diamond cubic Si (Fd-3m), Y on Si's site; r2SCAN with HSE06 band edges (remark: not converged with the cell's size; a charge may not be stable; unreliable, as a larger cell changes the relaxation energy greatly; this method missed its lab check on levels); mean phonon energy (hole capture at charge -1): 25 meV
zinc-blende GaAs (F-43m), interstitial Pt; r2SCAN with HSE06 band edges (remark: a lower state may be missing; unreliable, as a larger cell changes the relaxation energy greatly); mean phonon energy (electron capture at charge +1): 20 meV
zinc blende Ge0.5Si0.5, Ge-site Ca; r2SCAN with HSE06 band edges (remark: not converged with the cell's size; unreliable, as a larger cell changes the relaxation energy greatly); mean phonon energy (hole capture at charge -2): 22 meV